Compound & Symmetry & Method & Net moment [μB per atom] \\
\hline
CrTi2VO8 & C2 & r²SCAN & 0.00 \\
Na2CdS2 & P21/c & r²SCAN & 0.00 \\